In2CdTeSSe2 in P1, No. 1 by PBEsol (remark: doubtful) → average high-frequency dielectric constant 8.275, orientationally averaged refractive index in the long-wavelength limit 2.877
half-Heusler CoVGe by PBEsol → calculated lowest direct bandgap 1.245 eV
cubic AlB$_{3}$N$_{4}$ in P$\bar{4}$3m, cubic, -1.5% [111] uniaxial strain by GLLB-SC → calculated VBM–CBM gap 5.7 eV
hexagonal MnCd$_{2}$Se$_{3}$ in P6$_{3}$mc, hexagonal by LDA (remark: not the ground state) → magnetization M 0.8 μB/atom
tetragonal Bi$_{2}$O$_{2}$Te in I4/mmm, tetragonal, +2% [001] uniaxial strain by r²SCAN+D3(BJ) → electronic density of states near the Fermi level (within about 0.2 eV) 0.039 states/eV per atom, strain energy 2.206 meV per atom, tension-positive uniaxial stress 1.762 GPa
trigonal Mo$_{2}$TaSiC$_{4}$ in P3m1, trigonal by r²SCAN+SOC → E$_{f}$ 0.1 eV per atom
BeCdGe2Bi4 in I-4 by SevenNet-0 (machine-learned potential) → lowest zone-center optical phonon frequency (negative if imaginary) 25.54 cm-1
TiSSe in Pmn21 by r²SCAN+D3(BJ) → electronic density of states near the Fermi level (within about 0.4 eV) 0.265 states/eV per atom